vdW-DF-cx gives arsenic on the selenium site (site 2 of 3) in Cd₅ZnSe₅Te (P3) (substitution level 1/15) (remark: doubtful: the moment doesn't fit the electron count, so bands are partly filled on this k-mesh) a calculated width of the largest electronic gap close to EF of 0.375 eV and a calculated HOMO-LUMO gap of 0.000 eV.